Computed values

compound, space group, functional, remark, average high-frequency dielectric constant, mean long-wavelength refractive index
IrCsTe₂, R3̄m, DFT (PBEsol), doubtful, 13.48, 3.671